DFT results

With PBEsol, we obtain for Cs4CrS4 (space group I-42m) a magnetization M of 0.2 Bohr magnetons per atom.

With MS-B86bl, we obtain for a (100) surface slab of intermetallic FeIr$_{2}$Pt (thickness ≈ 8 Å, Ru substituted for the outermost Fe) (remark: doubtful) a magnetization M of 0.3 Bohr magnetons per atom.

Calculations on the (010) surface plane of orthorhombic intermetallic Fe$_{2}$CoNi$_{3}$ (space group Cmmm) (film thickness 5.2 Å) with PBEsol yield a magnetization M of 1.6 Bohr magnetons per atom.

With LDA+U, we obtain for orthorhombic CoTeMoO$_{6}$ (space group P2$_{1}$2$_{1}$2) (remark: not the ground state) a magnetization M of 0.3 Bohr magnetons per atom.

Calculations on a (001) surface slab of intermetallic Rh$_{3}$Ni$_{4}$ (t$_{film}$ ≈ 12 Å, surface ∥ parent {100}_cubic, outermost Rh → Ru) with r²SCAN yield a magnetization M of 0.8 Bohr magnetons per atom.

Calculations on the (100) surface plane of tetragonal YbCr$_{2}$Si$_{2}$ (ytterbium chromium silicide) (space group I4/mmm) (film thickness 7.4 Å) with r²SCAN (remark: 4f moments left out) yield a magnetization M of 1.4 Bohr magnetons per atom.

With PBEsol, we obtain for the (110) surface of Fe2PtPd (space group P4/mmm) (3.8 Å film) a magnetization M of 1.8 Bohr magnetons per atom.

Calculations on the (110) surface plane of monoclinic manganese gallate (space group C2/m) (film thickness 5.7 Å) with LDA (remark: not the ground state) yield a magnetization M of 0.7 Bohr magnetons per atom.

With PBEsol, we obtain for the (001) surface plane of orthorhombic Fe$_{3}$N$_{2}$ (iron nitride) (space group Pnma) (film thickness 5.5 Å) a magnetization M of 1.2 Bohr magnetons per atom.

Calculations on Na4LiRuO4 (space group C2) with r²SCAN yield a magnetization M of 0.3 Bohr magnetons per atom.

Calculations on MnPt3 (space group P63/mmc) with HSE06 yield a magnetization M of 1.4 Bohr magnetons per atom. In the lab, MnPt3 (Cu3Au type, Pm-3m) shows a saturation moment per atom of 1.03 μB (77 K).

Calculations on trigonal Li$_{2}$IrBr$_{6}$ (lithium iridium bromide) (space group P$\bar{3}$1m) with rVV10 yield a magnetization M of 0.1 Bohr magnetons per atom.

With HSE06, we obtain for the (11$\bar{2}$0) surface plane of rhombohedral KUF$_{6}$ (potassium uranium fluoride) (space group R$\bar{3}$) (film thickness 7.7 Å) a magnetization M of 0.1 Bohr magnetons per atom.

Calculations on the (10$\bar{1}$0) surface plane of trigonal CsVMo$_{2}$O$_{8}$ (cesium vanadium molybdenum oxide) (space group P$\bar{3}$m1) (film thickness 4.9 Å) with v2-sregTM yield a magnetization M of 0.2 Bohr magnetons per atom.

Calculations on orthorhombic intermetallic WCo$_{5}$Pt$_{6}$ (space group Cmmm) with r²SCAN yield a magnetization M of 0.9 Bohr magnetons per atom.

Calculations on tetragonal BaMnRuP$_{2}$ (barium manganese ruthenium phosphide) (space group I$\bar{4}$m2) with rMS-RPBEl yield a magnetization M of 0.4 Bohr magnetons per atom.